First-principles data

P21/c ZrO2 with 6.25% of the cations replaced by Si and 6.25% by Ce (cell and ions relaxed to zero stress, single Zr28Si2Ce2O64 SQS cell) was studied in PBEsol (remark: not checked against measurements; the monoclinic phase is strongly distorted), where its mean optical permittivity equals 5.29.

polar orthorhombic (Pca21) HfO2 with Gd on 6.25% of the cation sites and Ta on 6.25% of the cation sites (cell and ions relaxed to zero stress, single Hf28Gd2Ta2O64 SQS cell) was studied in LDA (remark: not checked against measurements), where its mean optical permittivity equals 5.21.